Computed values

| compound | symmetry | case | method | result |
|---|---|---|---|---|
| La2SnBr2 | R-3m | - | HSE06+D3 | calculated band-gap energy 0.5 eV |
| Ag2AlGaSSe3 | P1 | - | r2SCAN meta-GGA | Debye characteristic temperature from elastic data 218.5 K |
| Hf4Pd2AgAu5 | I4mm | I4mm order with 50% unlike pairs | DFT (PBEsol) | DOS near E_F (about ±0.4 eV) 0.331 states/eV per atom; energy relative to the I4mm ordering with 40% unlike pairs -3.337 meV atom⁻¹ |
| TaS2 | R3m | at 6 GPa | optB88-vdW | calculated band-gap energy 0.0 eV |